Relaxed structures from a DFT study of the gas-phase abstraction Rh(EtCp)(cod) + H → Rh(cyclo[CH2CH2CHCHCH2CHCHCH])(EtCp) + H2; cod: 1,5-cyclooctadiene

They can include metastable forms and fragments. Learned potentials proposed many of the starting structures.

The reactants' complex (15 C, 22 H and 1 Rh atoms, doublet), relaxed in ωB97X-D3(BJ):
38
pbc="F F F"
Rh 0.591 -0.284 -0.02
C -1.514 0.309 3.133
H -2.017 0.994 3.834
H -1.865 0.531 2.113
H -1.837 -0.714 3.382
C 0.004 0.451 3.219
H 0.342 0.22 4.246
H 0.293 1.499 3.037
C 0.756 -0.424 2.252
C 0.374 -1.689 1.755
H -0.549 -2.22 1.985
C 1.4 -2.15 0.852
H 1.391 -3.103 0.322
C 2.463 -1.202 0.85
H 3.405 -1.281 0.309
C 2.03 -0.104 1.651
H 2.595 0.808 1.847
C 0.166 -0.847 -2.005
H 0.682 -1.789 -2.221
C -1.005 -0.935 -1.208
H -1.302 -1.941 -0.887
C -2.141 0.072 -1.223
H -2.79 -0.157 -0.363
H -2.77 -0.055 -2.126
C -1.635 1.516 -1.094
H -2.395 2.133 -0.589
H -1.493 1.975 -2.085
C -0.327 1.582 -0.308
H -0.39 2.096 0.659
C 0.952 1.565 -0.928
H 1.76 2.081 -0.395
C 1.187 1.431 -2.422
H 2.263 1.243 -2.567
H 0.966 2.383 -2.942
C 0.392 0.265 -3.026
H -0.579 0.61 -3.416
H 0.932 -0.142 -3.895
H -0.336 -4.725 -1.725
